compound  system  method  remark  energy relative to the bulk rutile (P42/mnm) phase and free NH3 and H2O at 0 K [meV per cation]
isolated slab of 10 cation layers cleaved from bulk rutile TiO2 (P42/mnm) along the (001) plane  2×2 periodicity, 4 × (oxygen exchanged for NH) on each of the two faces per 84 Å² cell  one-shot HSE06 on r2SCAN+rVV10 orbitals and geometries  not checked against measurements; these methods wrongly put other TiO2 phases below rutile  541.0